Ag2CdGeTe2S2 (space group C2) / PET-OMat-S (machine-learned potential) / energy of formation: -0.2 eV/atom
TiNi2Cu (space group Pmmn) / DFT (r2SCAN) / energy of formation: -0.3 eV/atom
TiTa2Ru6Al3 (space group P-3m1) / DFT (PBEsol) / energy of formation: -0.7 eV/atom
HfPt3Pd4 (space group Immm) / hybrid DFT (HSE06) (remark: doubtful: it includes the strain energy of another functional's geometry) / energy of formation: -0.7 eV/atom
Mg2V2O7 (space group C2/m) / r2SCAN+D3(BJ) / energy of formation: -2.8 eV/atom; vs lab value: Mg2V2O7 (phase not stated): formation enthalpy = -2836 kJ/mol (298 K)
K2LaBiSe4 (space group P2/m) / LAK / energy of formation: -1.5 eV/atom
Na6CrFeSi2C2O14 (space group Pm) / DFT (r2SCAN) (remark: not the ground state) / energy of formation: -2.2 eV/atom
VCdI4 (space group C2/m) / r2SCAN+D3(BJ) / energy of formation: -1.0 eV/atom
Sc8P2As2BiSb3 (space group C2/m) / DFT (r2SCAN) / energy of formation: -1.3 eV/atom
ZrPdSn (space group Pnma) / vdW-DF2 (remark: doubtful: it includes the strain energy of another functional's geometry) / energy of formation: -0.4 eV/atom
IrInO4 (space group P2/c) / SCAN+rVV10 (remark: doubtful: it includes the strain energy of another functional's geometry) / energy of formation: -1.2 eV/atom
Fe3CoNi6 (space group P21/m) / hybrid DFT (HSE06) (remark: doubtful: it includes the strain energy of another functional's geometry) / energy of formation: -0.2 eV/atom
HfTi2Se6 (space group P-31c) / rev-vdW-DF2 / energy of formation: -1.2 eV/atom
MnFe3Co (space group Imm2) / PET-OMat-S (machine-learned potential) / energy of formation: 0.1 eV/atom
IrPd2Sn4 (space group R-3m) / DFT (r2SCAN) / energy of formation: -0.3 eV/atom
CsNdS2 (space group R-3m) / DFT (PBEsol) / energy of formation: -1.8 eV/atom